Task: estimate the BLYP+SOC result for ScHfIrPd (space group F-43m).
Answer: ΔHf -1.0 eV/atom

Q: What does HISS give for Cs2AgIrCl6 (space group P-3m1)?
A: The computed bandgap energy is 4.2 eV.